We ran HSE06 hybrid DFT on trigonal MoPt3Se2Te6 (No. 156) and found that its DOS near EF (about ±0.4 eV) is 0.346 states/eV per atom.
We ran r2SCAN meta-GGA on tetragonal LuO6TaZr (No. 102) and found that its theoretical minimum vertical band gap is 3.964 eV.